When V_O defect in the interface region of a-SiO2 on a-InGaZnO4 (distance from interface 2 into the amorphous InGaZnO4: 1.2 Å) is calculated with r2SCAN (remark: one site in one model; a metastable level in HSE06; the glass itself may hold the carrier; the same calculation in HSE06 missed its lab check), the (+1/0) charge transition level above the a-InGaZnO4 VBM is 0.96 eV.
When a near-interface O vacancy with added NH, for a-Al2O3 on a-InGaZnO4 (distance from interface 1 into the amorphous InGaZnO4: 1.5 Å) is calculated with HSE06 (remark: one site in one model; a metastable level; this method missed its lab check), the (+1/0) charge transition level above the a-InGaZnO4 VBM is 1.06 eV.